## orthorhombic GaZn2La3 (space group Cmmm)
r2SCAN results
absorption cross section per particle volume (C_abs/V) for a small sphere immersed in water, 400 to 700 nm: 18 μm²/μm³
absorption cross section per particle volume (C_abs/V) for a small sphere immersed in water, 700 to 1350 nm: 4.3 μm²/μm³

## monoclinic VBiSbO6 (space group C2/c)
r²SCAN+U results
effective mass of electrons at an angle of 31° to the normal of the (100) plane: 1.3 m0
effective mass m_n* for electrons 4° away from [10−1]: 2.6 m0
electron effective mass along b: 8.5 m0

## TlLaO (space group P4/nmm)
HSE06 results
computed VBM–CBM gap: 0.00 eV

## rhombohedral ZnTeF6 (space group R-3)
r²SCAN shifted to the HSE06 gap results
direct-transition absorption onset at α = 1 × 10⁴ cm⁻¹: 5.38 eV
computed E_onset − E_g: 0.48 eV
direct-transition absorption onset at α = 10 × 10⁴ cm⁻¹: 5.41 eV
direct absorption coefficient at 589 nm: 0.00 per μm
ideal solar conversion efficiency of a 0.5 micron thick PV cell without phonon-assisted absorption: 0.0 %

## V8Fe (space group I4/mmm)
r2SCAN results
total magnetic moment per atom: 0.19 μB per atom

## rhombohedral barium hafnium sulfide (space group R-3c)
r2SCAN results
m_e*: 0.39 m0

## tetragonal Pd2CaSr (space group P4/mmm)
r2SCAN results
Ca–Pd nearest-neighbor distance: 3.12 angstrom
Sr–Pd nearest-neighbor distance: 3.12 angstrom

## tetragonal niobium digermanide (space group I4/mmm)
r2SCAN results
absorptive part of the interband relative permittivity at 3 eV: 25
absorptive part of the interband relative permittivity at 5 eV: 11